First-principles data

TiRh4Zn2Ge [P4/mmm] was studied in PBEsol+DMFT, where its largest persistent d-electron local moment in the paramagnet equals 0.044 μB, its instantaneous d-shell moment (maximum over sites) equals 1.540 μB and its quasiparticle mass enhancement factor m*/m_b equals 1.110.
Within PBEsol+DMFT, Fe₅RhPt₂ [I4/mmm] (biaxially strained by +2% in the (001) plane, cell otherwise fixed) is found to have a largest persistent d-electron local moment in the paramagnet of 2.398 μB and an instantaneous d-shell moment (maximum over sites) of 2.700 μB.
Nb₂FeIr₂CoAl₂ [P-4m2] was studied in PBEsol+DMFT, where its largest persistent d-electron local moment in the paramagnet equals 1.374 μB and its instantaneous d-shell moment (maximum over sites) equals 2.028 μB.
Within PBEsol+DMFT, Sc₄RhCo₂Hg [R-3m] is found to have a largest persistent d-electron local moment in the paramagnet of 0.385 μB, an instantaneous d-shell moment (maximum over sites) of 1.471 μB and a quasiparticle mass enhancement factor m*/m_b of 1.449.
Ti₂CoPt₂CuAl₂ [P-4m2] ([001], [100] shear strain component = +3%) was studied in PBEsol+DMFT (remark: not the ground state), where its largest persistent d-electron local moment in the paramagnet equals 1.302 μB and its instantaneous d-shell moment (maximum over sites) equals 1.685 μB.
Within PBEsol+DMFT, Sr₂NiO₃F [P4/nmm] is found to have a largest persistent d-electron local moment in the paramagnet of 0.935 μB, an instantaneous d-shell moment (maximum over sites) of 1.426 μB and a quasiparticle mass enhancement factor m*/m_b of 3.111.
V₂CAs₂ [R-3m] was studied in PBEsol+DMFT, where its largest persistent d-electron local moment in the paramagnet equals 0.131 μB, its instantaneous d-shell moment (maximum over sites) equals 1.778 μB and its quasiparticle mass enhancement factor m*/m_b equals 1.151.
Within PBEsol+DMFT, CrCo₅ [Amm2] is found to have a largest persistent d-electron local moment in the paramagnet of 0.439 μB, an instantaneous d-shell moment (maximum over sites) of 2.046 μB and a quasiparticle mass enhancement factor m*/m_b of 1.676.
AuCuBr₆ [R-3] (biaxially strained by -1% in the (0001) plane) was studied in PBEsol+DMFT, where its largest persistent d-electron local moment in the paramagnet equals 0.000 μB and its instantaneous d-shell moment (maximum over sites) equals 0.238 μB.
Within PBEsol+DMFT, RuAg₇ [I4/mmm] is found to have a largest persistent d-electron local moment in the paramagnet of 0.837 μB, an instantaneous d-shell moment (maximum over sites) of 1.665 μB and a quasiparticle mass enhancement factor m*/m_b of 1.583.
Within PBEsol+DMFT, BaAuRhP₂ [I-4m2] is found to have a largest persistent d-electron local moment in the paramagnet of 0.110 μB, an instantaneous d-shell moment (maximum over sites) of 1.187 μB and a quasiparticle mass enhancement factor m*/m_b of 1.064.
Within PBEsol+DMFT, SrRuTeO₆ [P-31c] is found to have a largest persistent d-electron local moment in the paramagnet of 1.733 μB and an instantaneous d-shell moment (maximum over sites) of 2.087 μB.
Within PBEsol+DMFT, NbPt₂ [Immm] is found to have a largest persistent d-electron local moment in the paramagnet of 0.101 μB, an instantaneous d-shell moment (maximum over sites) of 1.721 μB and a quasiparticle mass enhancement factor m*/m_b of 1.060.
Within PBEsol+DMFT, 2H-NbS₂ (biaxially strained by +0.75% in the (0001) plane) is found to have a largest persistent d-electron local moment in the paramagnet of 0.258 μB, an instantaneous d-shell moment (maximum over sites) of 1.692 μB and a quasiparticle mass enhancement factor m*/m_b of 1.184.
VMn₈ [I4/mmm] was studied in PBEsol+DMFT, where its largest persistent d-electron local moment in the paramagnet equals 1.179 μB, its instantaneous d-shell moment (maximum over sites) equals 2.270 μB and its quasiparticle mass enhancement factor m*/m_b equals 2.163.
TaRh₂B₄ [Immm] (using the TaCo₂B₄ cell parameters) was studied in PBEsol+DMFT, where its largest persistent d-electron local moment in the paramagnet equals 0.044 μB, its instantaneous d-shell moment (maximum over sites) equals 1.240 μB and its quasiparticle mass enhancement factor m*/m_b equals 1.043.
Within PBEsol+DMFT, Ni3GeSe2 [P63/mmc] is found to have a largest persistent d-electron local moment in the paramagnet of 0.148 μB, an instantaneous d-shell moment (maximum over sites) of 1.027 μB and a quasiparticle mass enhancement factor m*/m_b of 1.406.
Within PBEsol+DMFT, TaNb₂WTe₈ [P-6m2] is found to have a largest persistent d-electron local moment in the paramagnet of 0.314 μB, an instantaneous d-shell moment (maximum over sites) of 1.760 μB and a quasiparticle mass enhancement factor m*/m_b of 1.128.
Co₂Ni₃Pd₃ [P2/m] was studied in PBEsol+DMFT, where its largest persistent d-electron local moment in the paramagnet equals 1.565 μB, its instantaneous d-shell moment (maximum over sites) equals 1.881 μB and its quasiparticle mass enhancement factor m*/m_b equals 3.474.
Within PBEsol+DMFT, Mg₃NiO₄ [Cmmm] is found to have a largest persistent d-electron local moment in the paramagnet of 1.886 μB and an instantaneous d-shell moment (maximum over sites) of 1.914 μB.
CaCu3O4 [Cmmm] (-1.5% uniaxial strain along [010], other dimensions held) was studied in PBEsol+DMFT, where its largest persistent d-electron local moment in the paramagnet equals 0.471 μB, its instantaneous d-shell moment (maximum over sites) equals 0.909 μB and its quasiparticle mass enhancement factor m*/m_b equals 3.656.
Within PBEsol+DMFT, Ta2Co12AlGa [I4/mmm] is found to have a largest persistent d-electron local moment in the paramagnet of 0.823 μB, an instantaneous d-shell moment (maximum over sites) of 1.577 μB and a quasiparticle mass enhancement factor m*/m_b of 1.938.
Mo₂VSe₆ [C2/m] was studied in PBEsol+DMFT, where its largest persistent d-electron local moment in the paramagnet equals 0.642 μB, its instantaneous d-shell moment (maximum over sites) equals 1.876 μB and its quasiparticle mass enhancement factor m*/m_b equals 1.481.
FeVP₂O₈F₂ [P-1] was studied in PBEsol+DMFT, where its largest persistent d-electron local moment in the paramagnet equals 4.690 μB and its instantaneous d-shell moment (maximum over sites) equals 4.719 μB.